HgCdZnTe3 (P3m1); GLLB-SC; me*: 0.03 m0
InCuP2Se6, ultrathin sheet, uniaxially strained by -2% along a shortest lattice vector; PBEsol (remark: doubtful: the cell may not be fully relaxed); me*: 0.17 m0